Simulation summary

Compound; System; Theory; Remark; Result
gas-phase reaction Rh(MeCp)(chd) → Rh(cyclo[CH2CHCHCHCHCH])(MeCp) + H; chd: 1,3-cyclohexadiene; ωB97M(2)//PBE0-D3(BJ); not checked against measurements; ΔrH(298 K) 354.8 kJ mol⁻¹
gas-phase reaction Al(CH3CH(CH2)CH3)2(EtCp) → Al(EtCp) + CH3CH(CH3)CH2CH2CH(CH3)CH3; -; rev-vdW-DF2//PBE0-D3(BJ); not checked against measurements; ΔrH(298 K) 21.3 kJ mol⁻¹
gas-phase abstraction Ir(acac)(cod) + H → Ir(CH3C(O)CHC(CH2)O)(cod) + H2; acac: acetylacetonate, cod: 1,5-cyclooctadiene; r2SCAN-D4//ωB97X-D3(BJ); the same calculation in ωB97M-V missed its lab check on transition metals' reaction enthalpies; ΔrH(298 K) -59.1 kJ mol⁻¹
gas-phase reaction Al(CH3CH(CH3)O)(CH3)2 + Si(OH)(NH2)3 → Al(OSi(NH2)3)(CH3)2 + CH3CH(CH3)OH; "second reactant: a molecular model of a silanol on nitride; surface modeled: silicon nitride"; PW6B95-D3(BJ)//ωB97X-D3(BJ); "not checked against measurements; the new group bends back onto the metal, which a surface may not allow"; ΔrH(298 K) -65.5 kJ mol⁻¹
gas-phase reaction SiH3(NHMe) → SiH4 + HN=CH2; -; ωB97M(2)//PBE0-D3(BJ); not checked against measurements; ΔH_rxn at 298 K 148.7 kJ mol⁻¹
the gas-phase reaction Ta(NEt2)5 + HF → TaF(NEt2)4 + HNEt2; -; ωB97M-V//PBE0-D3(BJ); not checked against measurements; "ΔH_rxn at 298 K -122.6 kJ mol⁻¹; ΔG_rxn at 298 K and 1 bar -143 kJ mol⁻¹; ΔG_rxn at 500 K and 1 bar -156 kJ mol⁻¹; ΔG_rxn at 700 K and 1 bar -168 kJ mol⁻¹"
the gas-phase protolysis MoCp(CO)2(NO) + HI → MoI(CO)2(NO) + CpH; -; PW6B95-D3(BJ)//ωB97X-D3(BJ); the same calculation in ωB97M-V missed its lab check on transition metals' reaction enthalpies; ΔrH(298 K) 94.6 kJ mol⁻¹
the gas-phase reaction Hf(MeCp)2(CH3)2 + cyclo[NHSiH2NHSiH2] → Hf(cyclo[NSiH2NHSiH2])(MeCp)2(CH3) + CH4; "second reactant: a molecular model of a silazane ring of two Si; surface modeled: silicon nitride"; PBE0-D3(BJ)//ωB97X-D3(BJ); "not checked against measurements; a structure keeps a stray imaginary mode"; ΔrH(298 K) -138.4 kJ mol⁻¹
gas-phase reaction Al(acac)3 + H2O → Al(OH)(acac)2 + Hacac; acac: acetylacetonato; r2SCAN-D4//PBE0-D3(BJ); not checked against measurements; ΔH_rxn at 298 K 81.0 kJ mol⁻¹
gas-phase reaction Hf(OiPr)4 + H2S → Hf(OiPr)3(SH) + iPrOH; -; r2SCAN-D4//PBE0-D3(BJ); not checked against measurements; ΔH_rxn at 298 K 33.0 kJ mol⁻¹
gas-phase reaction Ru(MeCp)2 → Ru(cyclo[C(CH2)CHCHCHCH])(MeCp) + H; -; RPBE//PBE0-D3(BJ); not checked against measurements; ΔrH(298 K) 350.7 kJ mol⁻¹
the gas-phase reaction CH3C(CH2)NC(CH3)NC(CH3)CH3 → CH3C(CH2)NCNC(CH3)CH3 + CH3; -; optB88-vdW//PBE0-D3(BJ); not checked against measurements; ΔrH(298 K) 311.4 kJ mol⁻¹